Simulation summary

Calculations on MgZr₂Zn₃ [P4/mmm, No. 123] with DFT-r2SCAN yield a nearest neighbours (Mg–Zn) of 2.82 Å and a nearest neighbours (Zr–Zn) of 2.92 Å.
Calculations on C₁₆H₈F₆O₆S₂ [P1̄, No. 2] with r²SCAN with spin–orbit coupling yield a valence spin splitting of 0.00 meV, a valence spin splitting coefficient α of 0.00 eV Å, a conduction spin splitting of 0.00 meV and a conduction spin splitting coefficient α of 0.00 eV Å.
Calculations on Ba₂ZnGa₄Ge₃ [P4̄m2, No. 115] with DFT-r2SCAN yield a width of hyperbolic range of 0.36 eV and a mean interband ε2 from 800 to 2500 nm of 31.
Calculations on TiTa(PO₄)₃ [R3c, No. 161] with DFT-r2SCAN yield a bulk over shear modulus of 2.14, a longitudinal sound speed of 6.75 km/s, a transverse sound speed of 3.62 km/s, a mean sound speed of 4.05 km/s, a Debye temperature of 501 K and a minimum lattice thermal conductivity of 1.3 W/(m K).
Calculations on YNbSi [P4/nmm, No. 129] with DFT-r2SCAN yield a unscreened plasma energy of free electrons of 3.62 eV, a least unscreened plasma energy over polarisations of 2.34 eV, a lowest plasmon of 16.18 eV, a sunlight absorbed by an opaque piece of 49 %, a daylight through a 10 nm film of 22 % and a width of hyperbolic range of 0.00 eV.
Calculations on Rb7Th2P6Se21 [P-1] with r²SCAN+rVV10 yield a formation energy of -0.97 eV/atom.
With DFT-r2SCAN, we obtain for Zr3Zn4Se [I4/mcm] a volume of 17.6 Å³/atom.
Calculations on CrGa₂ [P4/mmm, No. 123] with DFT-r2SCAN yield a states at the Fermi level per eV per atom of its element (Cr 3d) of 0.86, a states at the Fermi level per eV per atom of its element (Ga 4s) of 0.071 and a states at the Fermi level per eV per atom of its element (Ga 4p) of 0.23.